{"compound": "InZn₃Hf₂", "space_group": "Fmmm", "system": "neutral antisite In on the Hf sublattice (next to 2 Hf, 2 In and 10 Zn), pure-element reservoirs, 36-atom supercell", "method": "HSE06", "remark": "doubtful: it includes the strain energy of another functional's geometry", "formation energy [eV]": 1.28}